- wurtzite AlN, Ca–Zr defect pair (Ca_{Al}–Zr_{Al}), charge -1, spin 1/2, about Cs symmetry, nucleus: N with 3 Al at 1.88 Å and 1 Zr at 2.15 Å, 2.15 Å from the atom with the most spin: DD-PBE0 on HSE06 geometries a_iso(¹⁴N) -1.36 MHz, ¹⁴N anisotropic hyperfine constant b (A∥ = a + 2b) 1.86 MHz, C_Q(¹⁴N) -0.79 MHz, Voronoi atomic spin population ρ 0.051 electrons